Computed values

We ran r2SCAN+rVV10 on HF on the clean bixbyite Y2O3(111) surface (coverage 0.52 per nm², reacted: split into F (on Y) and H (on O), 1 F-H bond opened) and found that its non-local dispersion part of the adsorption energy is -0.10 eV.
We ran r2SCAN+rVV10 on GaMe3 adsorbed on bare Ni(111) (coverage 1.20 per nm², reacted: split into GaCH3 (on Ni) and 2 × CH3 (on Ni), 2 Ga-C bonds opened) and found that its non-local dispersion part of the adsorption energy is -0.62 eV.
We ran r2SCAN+rVV10 on SiH2I2/θ-TaN(0001), bare Ta termination (coverage 1.12 per nm², reacted: split into SiH2 (on Ta) and 2 × I (on Ta), 2 I-Si bonds opened) (remark: the surface is metastable, as it has a lower form) and found that its non-local dispersion part of the adsorption energy is -0.76 eV.
When GeH4 adsorbed on bare Ir(111) (coverage 0.98 per nm², reacted: split into GeH (on Ir) and 3 × H (on Ir), 3 Ge-H bonds opened) is calculated with r2SCAN+rVV10, the non-local dispersion part of the adsorption energy is -0.38 eV.